Calculated properties

Compound, Symmetry, System, Functional, Result
MoNbSi, "Ima2, orthorhombic", -, LDA (VWN), mean density of states in a window of roughly ±0.2 eV centred on E_F 0.842 states/eV per atom
NbTiBa2O6, "Fm-3m, cubic", at 6 GPa, GGA-PBEsol, mean density of states in a window of roughly ±0.2 eV centred on E_F 0.198 states/eV per atom
Mo3Nb2, "R-3m, rhombohedral", at 2 GPa, TM, mean density of states in a window of roughly ±0.2 eV centred on E_F 0.566 states/eV per atom
AlNiPdZr, "F-43m, cubic", -, r²SCAN, mean density of states in a window of roughly ±0.2 eV centred on E_F 0.709 states/eV per atom; average electron speed at the Fermi level 3.828 10⁵ m/s
AlRh3Sr2, "R-3m, rhombohedral", on the lattice of Ca2Rh3Al, GGA-PBEsol, mean density of states in a window of roughly ±0.2 eV centred on E_F 0.409 states/eV per atom; polarization-averaged intraband plasma energy 4.013 eV; basal-plane Drude plasma energy ħω_p 3.974 eV; free-carrier plasma energy in the c direction 4.090 eV; direction-averaged ρλ 16.75 10⁻¹⁶ Ω m²; basal-plane ρλ 16.61 10⁻¹⁶ Ω m²
Sn2CGe, P63mc, "-3.6% biaxial strain in the (10-10) plane, other dimensions held", r²SCAN, mean density of states in a window of roughly ±0.2 eV centred on E_F 0.143 states/eV per atom; strain energy 37.43 meV atom⁻¹; mean in-plane stress (negative in compression) -8.244 GPa
Au2ZrSr, "P4/mmm, tetragonal", -, HSE, mean density of states in a window of roughly ±0.2 eV centred on E_F 0.632 states/eV per atom; average electron speed at the Fermi level 4.506 10⁵ m/s; arithmetic mean of the Voigt and Reuss shear moduli 28.43 GPa; Young's modulus (Voigt–Reuss–Hill average) 75.93 GPa; elastic stiffness constant C11 106.5 GPa; elastic stiffness constant C12 73.43 GPa
SnZn2Al3, "P4/mmm, tetragonal", -, r²SCAN+SOC, mean density of states in a window of roughly ±0.2 eV centred on E_F 0.402 states/eV per atom
Rh3V2Mg, "P4/mmm, tetragonal", -, r²SCAN+SOC, mean density of states in a window of roughly ±0.2 eV centred on E_F 0.747 states/eV per atom; largest atomic spin magnetic moment 1.013 Bohr magnetons; maximum on-site orbital magnetic moment (absolute value) 0.008 Bohr magnetons
Pt3Ir, "Pmmm, orthorhombic", -, r²SCAN, mean density of states in a window of roughly ±0.2 eV centred on E_F 1.495 states/eV per atom; average electron speed at the Fermi level 3.163 10⁵ m/s; arithmetic mean of the Voigt and Reuss shear moduli 93.10 GPa; Young's modulus (Voigt–Reuss–Hill average) 252.9 GPa; ν (Hill average) 0.358; isotropic aggregate V_P 4.435 km s⁻¹
NiMoTi2, "P4/mmm, tetragonal", -, LDA, mean density of states in a window of roughly ±0.2 eV centred on E_F 0.901 states/eV per atom
AlCuAg, "P-3m1, trigonal", on the lattice of PtCuAl, HSE, mean density of states in a window of roughly ±0.2 eV centred on E_F 0.163 states/eV per atom
W5Mo2, "R-3m, rhombohedral", -, r²SCAN+SOC, mean density of states in a window of roughly ±0.2 eV centred on E_F 0.421 states/eV per atom
Nb3Mo4Cu, I4/mmm, -, r²SCAN, mean density of states in a window of roughly ±0.2 eV centred on E_F 0.885 states/eV per atom
Mn2Ni3Co, "P3m1, trigonal", -, LAK, mean density of states in a window of roughly ±0.2 eV centred on E_F 1.020 states/eV per atom; near-E_F spin polarization -63.80 %; largest atomic spin magnetic moment 3.397 Bohr magnetons
Cu3SbSe4, "P-43m, cubic", -, v2-sregTM, mean density of states in a window of roughly ±0.2 eV centred on E_F 0.328 states/eV per atom
Al2Sc4CN, "P-3m1, trigonal", -, GGA-PBEsol, mean density of states in a window of roughly ±0.2 eV centred on E_F 0.611 states/eV per atom; arithmetic mean of the Voigt and Reuss shear moduli 67.15 GPa; Young's modulus (Voigt–Reuss–Hill average) 165.0 GPa; elastic stiffness constant C11 196.8 GPa; elastic stiffness constant C12 65.44 GPa; elastic stiffness constant C13 44.65 GPa
Ni2YB2C, "I4/mmm, tetragonal", -, r²SCAN+rVV10, mean density of states in a window of roughly ±0.2 eV centred on E_F 0.491 states/eV per atom
Zn6ZrLu, "P-6m2, hexagonal", -, r²SCAN, mean density of states in a window of roughly ±0.2 eV centred on E_F 0.381 states/eV per atom
MgPtV6, "Pm-3, cubic", -, GGA-PBEsol, mean density of states in a window of roughly ±0.2 eV centred on E_F 1.291 states/eV per atom; arithmetic mean of the Voigt and Reuss shear moduli 74.86 GPa; Young's modulus (Voigt–Reuss–Hill average) 198.2 GPa; elastic stiffness constant C11 323.6 GPa; elastic stiffness constant C12 119.0 GPa; elastic stiffness constant C44 60.63 GPa
Nb2MoHfGe2, "I4mm, tetragonal", -, r²SCAN, mean density of states in a window of roughly ±0.2 eV centred on E_F 0.598 states/eV per atom
AlAuBaGe2, "I4mm, tetragonal", -, WC, mean density of states in a window of roughly ±0.2 eV centred on E_F 0.351 states/eV per atom
CdNi2Ca, "R-3m, rhombohedral", -, TM, mean density of states in a window of roughly ±0.2 eV centred on E_F 0.516 states/eV per atom; average electron speed at the Fermi level 4.939 10⁵ m/s
CrNi2Ag, P4/mmm, -, HSE, mean density of states in a window of roughly ±0.2 eV centred on E_F 0.626 states/eV per atom; average electron speed at the Fermi level 4.180 10⁵ m/s
MgRhZn, Pm, -, AM05, mean density of states in a window of roughly ±0.2 eV centred on E_F 0.330 states/eV per atom
ZnCuCa4, "P4/mmm, tetragonal", -, SG4, mean density of states in a window of roughly ±0.2 eV centred on E_F 0.953 states/eV per atom
BaMgSiSn2, "I-4m2, tetragonal", -, HSE, mean density of states in a window of roughly ±0.2 eV centred on E_F 0.292 states/eV per atom; arithmetic mean of the Voigt and Reuss shear moduli 12.03 GPa; Young's modulus (Voigt–Reuss–Hill average) 32.94 GPa; elastic stiffness constant C11 69.51 GPa; elastic stiffness constant C12 18.58 GPa; elastic stiffness constant C13 36.01 GPa
AlCa3N3, "P4/mmm, tetragonal", +1% uniaxial strain along [001], HSE, mean density of states in a window of roughly ±0.2 eV centred on E_F 0.132 states/eV per atom; strain energy 0.629 meV atom⁻¹; uniaxial tensile stress (negative in compression) 1.222 GPa
NbZrHfTe6, "P3m1, trigonal", -0.8% biaxial strain in the (0001) plane, r²SCAN+rVV10, mean density of states in a window of roughly ±0.2 eV centred on E_F 0.428 states/eV per atom; strain energy 1.204 meV atom⁻¹; mean in-plane stress (negative in compression) -0.763 GPa
Ge7C, "Amm2, orthorhombic", "+1.6% biaxial strain in the (001) plane, other dimensions held", HSE12, mean density of states in a window of roughly ±0.2 eV centred on E_F 0.047 states/eV per atom; strain energy 6.194 meV atom⁻¹; mean in-plane stress (negative in compression) 3.018 GPa
Al3Ni5, "Im-3m, cubic", -, PBEsol+SOC, mean density of states in a window of roughly ±0.2 eV centred on E_F 0.586 states/eV per atom
AgZrMg4, "P4/mmm, tetragonal", -, r²SCAN, mean density of states in a window of roughly ±0.2 eV centred on E_F 0.501 states/eV per atom